DFT results

Task: estimate the TPSS result for the (001) facet of IrPTe (P2_1/c) (12.1 Å film).
Answer: ionization potential 4.7 eV

Q: What does r²SCAN+D3(BJ) give for a sheet of BiSbSe3 (Pmn21) (1 layer) (remark: doubtful)?
A: The ionization potential is 5.4 eV.

Task: estimate the r²SCAN+D3(BJ) result for a selenium substitutional on sulfur (SeS) (site 3 of 5) in a sheet of ordered Hf0.6Ti0.4S2 (1 in 20).
Answer: ionization potential 6.4 eV

Task: estimate the optB88-vdW result for the (001) facet of SrAg2GeS4 (I222) (11.4 Å film).
Answer: ionization potential 5.3 eV

Task: estimate the PBEsol result for the (110) facet of Al2Se3 (aluminum selenide) (Imm2) (10.9 Å film).
Answer: ionization potential 6.2 eV

Q: What does vdW-DF-cx give for the (001) facet of K2CdSnS4 (I-42m) (16.8 Å film)?
A: The ionization potential is 5.8 eV.

Q: What does PBEsol give for the (001) facet of LiO2 (lithium superoxide) (Pbca) (11.0 Å film)?
A: The ionization potential is 4.8 eV.

Task: estimate the v2-sregTM result for the (100) facet of Cs2YbCl4 (I4/mmm) (10.6 Å film) (remark: 4f levels left out).
Answer: ionization potential 6.2 eV

Task: estimate the HISS+SOC result for a thin (111)-oriented layer of ordered Mg2Si0.25Sn0.75 (about 12 Å thick, with Cd for the outermost Mg).
Answer: ionization potential 3.9 eV

Task: estimate the PBEsol result for the (100) surface of SrZnO2 (Pna21) (9.4 Å film).
Answer: ionization potential 3.6 eV

Task: estimate the GAM result for a sheet of Ge3S2I2 (C2/m) (2 layers).
Answer: ionization potential 5.1 eV

Q: What does HLE16 give for a nanosheet of ordered Sb2S0.5Te2.5 (C2/m) (1 layer)?
A: The ionization potential is 6.1 eV.